DFT results

We ran r²SCAN+rVV10 on HoS(100) (Fm-3m) with a ScNi<sub>2</sub>(100) (Fd-3m) overlayer and found that its work of separation is 2.03 J/m², its shortest distance across is 2.27 Å and its contact potential is 1.90 eV. We ran r²SCAN+rVV10 on P63/mmc Ti2AlC(0001) on R-3c Ga2O3(01-12) (remark: this method failed a lab check: work of separation) and found that its work of separation is 4.14 J/m². We ran r²SCAN+rVV10 on CoF<sub>2</sub>(100) (P4<sub>2</sub>/mnm) with a CuCl(110) (F-43m) overlayer and found that its work of separation is 0.22 J/m², its shortest distance across is 2.32 Å and its interface dipole is -0.22 eV. When F-43m CdTe(110) on F-43m LiZnP(110) is calculated with r²SCAN+rVV10, the work of separation is 0.31 J/m², the shortest distance across is 2.67 Å and the interface dipole is 0.57 eV.